DFT results

* tetragonal Ru₄SrGe₆ (I-42m): r2SCAN meta-GGA principal EFG component V_zz at the Sr site 7.05 ×10²¹ V/m², EFG asymmetry parameter η at the Sr site 0.00, abs(C_Q) for Sr 52.0 MHz, highest-frequency Sr NQR line 8.67 MHz, principal EFG component V_zz at the Ru site 5.84 ×10²¹ V/m², EFG asymmetry parameter η at the Ru site 0.50